Calculated properties

Q: What does r2SCAN+rVV10 give for Mg3TiO2N2 (No. 42)?
A: The volume is 9.6 Å³ per atom.

Task: estimate the DFT (PBEsol) result for SrCa2Pd (No. 63).
Answer: magnetic moment 0.00 Bohr magnetons per atom

Task: estimate the DFT (r2SCAN) result for AcNiSn (No. 62).
Answer: volume 24.3 Å³ per atom

Task: estimate the a calculation of effective masses (r2SCAN on HSE06's structure, without spin-orbit coupling) result for barium zincate (No. 152).
Answer: hole effective mass in the lightest direction 4.44 m0, hole effective mass in the heaviest direction 4.97 m0, separation ΔE between the top valence band and the next lower band at the hole band edge 0.06 eV, smallest vertical gap to the next band up among states near the conduction band edge 1.53 eV, minimum VB1–VB2 splitting over states near the VBM 0.00 eV and splitting between the spin-up and spin-down conduction band minima 0.00 eV